First-principles data

Task: estimate the GGA-PBEsol result for I at the Se position in a sheet of Al2SeS (substituted fraction x = 1/9) (remark: doubtful).
Answer: work function 4.2 eV

Task: estimate the GGA-PBEsol result for a (110) film of Cu (about 10 Å thick, with Fe for the outermost Cu).
Answer: work function 4.0 eV

Task: estimate the GGA-PBEsol result for the (10-10) surface of Mg10CdPb (P-62m) (14.3 Å film).
Answer: work function 3.5 eV

Q: What does GGA-PBEsol give for the (110) surface of TiMoN (I41md) (4.4 Å film)?
A: The work function is 3.7 eV.

Q: What does optB88-vdW give for the (100) face of Ti5C2N3 (C2/m) (thickness t = 10.1 Å)?
A: The work function is 3.4 eV.

Task: estimate the GGA-PBE result for Zn substituting for Sc in a sheet of BiScSTe2 (25% Zn) (remark: doubtful).
Answer: work function 5.7 eV

Task: estimate the optB88-vdW result for a neutral S vacancy (next to 1 Ta and 2 W) in a sheet of TaWMoS6 (27-atom cell) (remark: doubtful).
Answer: work function 5.8 eV

Task: estimate the optB88-vdW result for the (100) face of Si2CGe (P-4m2) (thickness t = 12.2 Å) (remark: doubtful).
Answer: work function 4.5 eV

Task: estimate the GGA-PBE result for the (001) face of Al2Cu3 (C2/m) (thickness t = 4.3 Å).
Answer: work function 4.4 eV

Q: What does r²SCAN give for a slab cut parallel to the (001) plane of iron diantimonide (FeSb2) (thickness: approx. 8 Å)?
A: The work function is 4.4 eV.

Q: What does GGA-PBE give for an ultrathin sheet of SnZrSe2S2?
A: The work function is 5.8 eV.

Q: What does LDA give for the (010) face of Al8YK (C2/m) (thickness t = 8.6 Å)?
A: The work function is 4.0 eV.